When an O atom (neighbours Ga at 1.92 Å (which has 5 O), Ga at 1.95 Å (3 O), Zn at 2.04 Å (4 O), Ga at 2.14 Å (6 O); 2.47 Å from the defect) at an O vacancy holding two H (charge 0; as two H on metals; the missing O was bonded to 1 In, 1 Ga and 1 Zn; nearest metals Ga at 1.7 Å, Zn at 2.1 Å, In at 2.3 Å, Ga at 3.3 Å and Ga at 3.7 Å) in In-Ga-Zn oxide (amorphous, 1:4:1 metal atomic ratio) is calculated with HSE06 ΔSCF on r²SCAN geometries (remark: not checked against measurements; a learned potential made the glass), the XPS chemical shift ΔE_b of the O 1s level relative to its mean in the defect-free film is 0.50 eV.
When an O atom (bonded to C, and to Hf of the surface) of intact adsorbed EtCOOH on fluorinated monoclinic HfO2(-111), with 18.3 F per nm² (coverage 0.76 per nm²) is calculated with PBEsol ΔSCF on r²SCAN+rVV10 geometries (remark: not checked against measurements; the surface is metastable, as it has a lower form; a bond of the surface opens), the O 1s core-electron binding-energy shift relative to molecular propanoic acid in the gas phase, O bound to C is 1.04 eV.
We ran r²SCAN ΔSCF on an O atom (of a hydroxyl; neighbours In at 2.25 Å (which has 6 O), In at 2.27 Å (6 O), In at 2.28 Å (6 O); H at 0.983 Å; 0.98 Å from the defect) at interstitial H (charge +1; as a hydroxyl; nearest metals In at 2.8 Å, In at 2.9 Å, In at 2.9 Å, In at 3.0 Å and In at 3.0 Å) in In-Ga-Zn oxide (amorphous, 10:1:1 metal atomic ratio) (remark: a learned potential made the glass; includes a lasting rearrangement of the glass; without the cell's charged background, about 0.2 eV higher per unit of positive charge) and found that its XPS chemical shift ΔE_b of the O 1s level relative to its mean in the defect-free film is 1.23 eV.
We ran r²SCAN ΔSCF on HSE06 geometries on an O atom (bonded to 2 Al at 1.83 to 1.85 Å and 1 Ga at 2.02 Å; 4.4 Å from the defect's centre; 1.0 Å into the amorphous Al2O3 from the interface) at an O vacancy (charge +2; 0.8 Å into the β-Ga2O3 from the interface) in a stack of a-Al2O3 on (-201)-oriented β-Ga2O3 (remark: atoms' shifts narrowly missed their lab check; one small model of the interface; the glass has partly ordered; includes a wider rearrangement of the stack; includes this model's interface dipole) and found that its core-level O 1s binding-energy shift relative to the mean line inside the β-Ga2O3 without the defect is 0.95 eV.
We ran HSE06 ΔSCF on r²SCAN geometries on an O atom (of a hydroxyl; neighbours Ga at 1.95 Å (which has 4 O), Ga at 2.24 Å (5 O), In at 2.24 Å (6 O); H at 0.995 Å; 0.99 Å from the defect) at interstitial H (charge +1; as a hydroxyl; nearest metals Ga at 2.4 Å, Ga at 2.5 Å, Ga at 2.6 Å, In at 2.8 Å and Ga at 2.8 Å) in indium gallium oxide (amorphous, 1 In per 5 Ga) (remark: a learned potential made the glass; without the cell's charged background, about 0.2 eV higher per unit of positive charge) and found that its XPS chemical shift ΔE_b of the O 1s level relative to its mean in the defect-free film is 1.31 eV.
When an O atom (neighbours Ga at 1.79 Å (which has 4 O), Zn at 1.92 Å (4 O), Zn at 1.97 Å (4 O); 2.52 Å from the defect) at an O vacancy holding one H (charge -1; as H on metal; the missing O was bonded to 2 Ga and 1 Zn; nearest metals Ga at 1.2 Å, Ga at 1.8 Å, Zn at 2.1 Å, Ga at 3.4 Å and Ga at 3.7 Å) in amorphous Ga-Zn oxide (Ga:Zn = 1:1) is calculated with r²SCAN ΔSCF (remark: not checked against measurements; a learned potential made the glass; metals trap two of the electrons; without the cell's charged background, about 0.2 eV higher per unit of positive charge), the XPS chemical shift ΔE_b of the O 1s level relative to its mean in the defect-free film is -0.23 eV.
We ran PBEsol ΔSCF on HSE06 geometries on an O atom (bonded to 3 Zr at 2.03 to 2.19 Å; 2.3 Å from the defect's centre; 1.5 Å into the amorphous ZrO2 from the interface) at an O vacancy (charge 0; 0.1 Å into the amorphous Al2O3 from the interface) in a stack of amorphous ZrO2 on amorphous Al2O3 (remark: atoms' shifts narrowly missed their lab check; one small model of the interface) and found that its O 1s CLS vs. mean BE inside defect-free a-ZrO2 is -0.35 eV, its initial-state term of the O 1s XPS chemical shift, measured from the mean peak position within the amorphous ZrO2 layer of the model without the defect is -0.26 eV and its screening contribution to the O 1s binding-energy shift with respect to the average inside the a-ZrO2 without the defect is -0.09 eV.
We ran r²SCAN ΔSCF on r²SCAN+rVV10 geometries on an O atom (in C4H11O2Si; bonded to C and Si; accepting an H bond from O) of the adsorbed product of the step O-Si(nPr)(OMe)2* + H2O → O-Si(nPr)(OH)(OMe)* + MeOH (earlier: Si(nPr)(OMe)3 binds at O-H and loses OMe as MeOH) on (101) face of alpha-cristobalite SiO2 carrying 4.9 hydroxyls per square nanometre as single silanols (coverage 0.61 per nm²) (remark: not checked against measurements; the product may have lower forms) and found that its core-level O 1s binding-energy shift (relative to O bonded to C and Si in gaseous Si(nPr)(OMe)3) is 0.31 eV.
We ran HSE06 ΔSCF on r²SCAN geometries on the O atom (of those within 4 Å) whose 1s level changes most at interstitial H (charge -1) in In-Ga-Zn oxide (amorphous, 2:1:3 metal atomic ratio) (remark: not checked against measurements; a learned potential made the glass; without the cell's charged background, about 0.2 eV higher per unit of positive charge; some sites aren't minima in HSE06; some sites include a lasting rearrangement of the glass; most sites probably have a lower form) and found that its O 1s ⟨ΔE_b⟩ over the 3 sites with bonds to 1 In, 1 Ga and 1 Zn (zero at the mean O binding energy of the film without defects) is -0.54 eV, its O 1s ⟨ΔE_b⟩ over the 3 sites with bonds to 1 In, 1 Ga and 2 Zn (zero at the mean O binding energy of the film without defects) is -0.13 eV and its O 1s core-level binding energy shift relative to the O average in the defect-free film, averaged over the 3 sites bonded to 1 In and 3 Zn is 0.09 eV.
When an O atom (in a molecule with no bond to the surface; bonded to C; accepting 2 H bonds from O) of intact adsorbed butanal on hydroxylated α-Al2O3(0001) termination with 15.3 μ-OH/nm² (coverage 0.73 per nm²) is calculated with r²SCAN ΔSCF on r²SCAN+rVV10 geometries (remark: not checked against measurements; less sure, as electrons probably drifted into a level that the hole pulls down), the core-level O 1s binding-energy shift (relative to O bonded to C in gaseous butanal) is -1.51 eV and the final-state (screening) part of the O 1s shift (relative to O bonded to C in gaseous butanal) is -1.48 eV.
When a random atom in amorphous In-Ga-Zn oxide (In:Ga:Zn = 3:1:1) (defect-free) is calculated with HSE06 ΔSCF on r²SCAN geometries (remark: not checked against measurements; a learned potential made the glass), the average O 1s chemical shift from the mean oxygen binding energy in the defect-free film (64 sites) is -0.01 eV, the O 1s core-level shift (CLS) from the mean O 1s BE of the defect-free film, minimum across 64 sites is -0.76 eV, the highest O 1s core-level shift among 64 sites, relative to the mean O 1s binding energy of the defect-free film is 0.98 eV, the 1σ of the O 1s CLS (N = 64 sites) is 0.40 eV, the O 1s core-level binding energy shift relative to the O average in the defect-free film, averaged over the 15 sites bonded to 2 In and 1 Ga is 0.00 eV and the O 1s ⟨ΔE_b⟩ over the 7 sites with bonds to 2 In, 1 Ga and 1 Zn (zero at the mean O binding energy of the film without defects) is 0.20 eV.
We ran HSE06 ΔSCF on r²SCAN+rVV10 geometries on an O atom (bonded to H and C; donating an H bond to N) of intact adsorbed HCOOH on bare GaN (10-10) substrate (coverage 1.01 per nm²) (remark: not checked against measurements; at best metastable, as a reacted form is lower) and found that its O 1s CLS vs. gaseous HCOOH (O site bonded to H and C) is -3.93 eV.
We ran r²SCAN ΔSCF on HSE06 geometries on an O atom (bonded to 4 Al at 1.81 to 2.04 Å; 4.4 Å from the defect's centre; 4.1 Å into the amorphous Al2O3 from the interface) at an O vacancy (charge +2; 3.1 Å into the amorphous Al2O3 from the interface) in a stack of amorphous HfO2 on amorphous Al2O3 (remark: atoms' shifts narrowly missed their lab check; one small model of the interface; atoms move off their sites; the defect has rebonded away from its first site) and found that its change in the same atom's O 1s binding energy on introducing the defect is 1.32 eV.
We ran r²SCAN ΔSCF on an O atom (neighbours Ga at 1.98 Å (which has 4 O), In at 2.15 Å (5 O), In at 2.22 Å (5 O), In at 2.27 Å (5 O); 2.7 Å from the defect) at an O vacancy (charge 0; the missing O was bonded to 4 In; nearest metals In at 1.5 Å, In at 2.2 Å, In at 2.2 Å, In at 2.5 Å and In at 3.7 Å) in indium gallium oxide (amorphous, 3 In per 1 Ga) (remark: not checked against measurements; a learned potential made the glass) and found that its XPS chemical shift ΔE_b of the O 1s level relative to its mean in the defect-free film is 0.47 eV.
We ran r²SCAN ΔSCF on an O atom (neighbours Ga at 1.82 Å (which has 4 O), Zn at 1.93 Å (4 O), Zn at 2.10 Å (5 O); 2.74 Å from the defect) at interstitial H (charge -1; as H on metal; nearest metals Zn at 1.6 Å, Zn at 1.7 Å, Zn at 2.9 Å, Zn at 3.1 Å and Ga at 3.2 Å) in gallium zinc oxide (amorphous, 1 Ga per 2 Zn) (remark: not checked against measurements; a learned potential made the glass; usually not the lowest form at this charge; without the cell's charged background, about 0.2 eV higher per unit of positive charge) and found that its XPS chemical shift ΔE_b of the O 1s level relative to its mean in the defect-free film is -0.86 eV.
When an O atom (bonded to 1 O at 1.44 Å and 2 Hf at 2.05 to 2.65 Å; 3.1 Å from the defect's centre; 0.3 Å into the monoclinic HfO2 from the interface) at Y on Hf's site (charge +1; 1.0 Å into the monoclinic HfO2 from the interface) in a stack of m-phase HfO2(001) on an amorphous SiO2 layer is calculated with HSE06 ΔSCF (remark: atoms' shifts narrowly missed their lab check; one small model of the interface), the O 1s BE shift vs. the mean BE inside defect-free m-HfO2 is 2.77 eV.